- hexagonal Ca3CuIn3Si2 (calcium copper indium silicide) (P-62m), (10-10) face, film thickness 6.2 Å: LDA calculated band gap 0.00 eV
- monoclinic TaNb4Se2S2 (C2/m), (001) face, film thickness 20.8 Å: GGA-PBEsol calculated band gap 0.00 eV
- BeCd3S4 (I-42m), (100) surface, 8.4 Å film: HSEsol calculated band gap 1.55 eV
- ZrTi3Nb3, (001) film, about 15 Å thick (on the ordered crystal's own axes), with Sc for the outermost Zr: HSE06 calculated band gap 0.00 eV
- LaSn, (001) film, about 13 Å thick, with Ba for the outermost La: WC calculated band gap 0.00 eV
- berndtite (SnS2) (P-3m1), freestanding sheet, 5 ML: r²SCAN+D3(BJ) calculated band gap 1.85 eV [measured: SnS2 (P-3m1): band gap 2.27 eV (monolayer)]
- triclinic Zn4Sn4PNAs6 (P1): GGA-PBEsol calculated band gap 0.00 eV
- tetragonal Mo-Cr-Rh compound MoCr3Rh4 (I4/mmm), (100) face, film thickness 7.5 Å: GGA-PBEsol (remark: not the ground state; doubtful) calculated band gap 0.00 eV
- Fe2Pt2PdNi (Cm), (010) surface, 3.8 Å film: r²SCAN calculated band gap 0.00 eV
- monoclinic Sr2Li3AgAl2Se8 (P2): HSE06 calculated band gap 0.46 eV
- K2UF6 (P-62m), (10-10) surface, 22.7 Å film: HISS calculated band gap 5.16 eV
- orthorhombic Zr6C2O (Pnnm), (010) face, film thickness 11.3 Å: LDA calculated band gap 0.00 eV